Computed values

[DFT (LDA)] Co3Ni2 (space group R-3m), (10-11) surface, 4.2 Å film: theoretical band gap = 0.00 eV
[SCAN+rVV10] Zr₂RuGa₈ (space group P4/mmm), neutral Ru vacancy (V_Ru), 44-atom supercell, referenced to the pure elements (remark: doubtful: it includes the strain energy of another functional's geometry): formation energy = 1.73 eV
[DFT-r2SCAN] PbRu₂ZrO₆ (space group R3), neutral Pb vacancy (V_Pb), 40-atom supercell, referenced to the pure elements: formation energy = 0.96 eV
[DFT-PBEsol] NbMo₅ (space group C2/m) (remark: without LO-TO splitting): highest zone-center phonon frequency = 272 cm⁻¹
[N12] Zn2Sn2P3Sb (space group C2), neutral P vacancy (site 1 of 2), 32-atom cell: theoretical widest gap near the Fermi level = 0.305 eV, theoretical gap between filled and empty levels = 0.000 eV
[r²SCAN+D3(BJ)-ATM] palladium: density of states within about 0.4 eV of the Fermi level = 1.734 states/eV per atom
[PBEsol+DMFT] Mg12RhIn3 (space group P4/mmm), Ga substituting for In (site 2 of 2), 1 in 6: largest lasting moment of a d shell in the paramagnet = 0.029 μB, largest instantaneous moment of a d shell = 0.939 μB
[DFT-r2SCAN] Ba₂Sr₇(0001) surface (space group P-3m1), 12.3 Å slab: work function = 2.54 eV
[DFT-r2SCAN] CaLa2Zn (space group Immm), (001) surface, 6.1 Å film: mean distance to the nearest neighbour = 3.102 Å, distance between the film's outermost nuclei = 4.828 Å, shortest distance between two atoms = 3.039 Å
[PET-OMAD-S (machine-learned potential)] ordered Ru₂ZnSn₀.₅Ge₀.₅ (space group P4/mmm), neutral Zn vacancy (V_Zn) (14-fold site), 32-atom supercell, referenced to the pure elements: formation energy = 2.09 eV
[DFT-PBEsol] Fe₅Ni₇(100) surface (space group C2/m), 5.3 Å slab: net magnetic moment = 1.61 μB per atom
[DFT (LDA)] Pt₃In(100) surface (space group I4/mmm), 4.1 Å slab: theoretical band gap = 0.00 eV [observed: bulk Pt3In (Cu3Au type, Pm-3m): band gap 0 eV (a metal, no gap)]
[DFT-r2SCAN] Mg₆S₅Se(010) surface (space group C2/m), 11.1 Å slab: electron affinity = 2.98 eV
[MS-PBEl] FeCo₃Ni₈ (space group P-31m): density of states within about 0.4 eV of the Fermi level = 0.923 states/eV per atom, spin polarisation near the Fermi level = -65.62 %, largest spin moment on one atom = 2.982 μB
[DFT-HSE06] Sc₂Ni₃Zn(10-10) surface (space group P6₃/mmc), 12.9 Å slab: theoretical band gap = 0.00 eV
[optPBE-vdW] HfTiGe(001) surface (space group I4/mmm), 7.4 Å slab: density of states within about 0.2 eV of the Fermi level = 1.104 states/eV per atom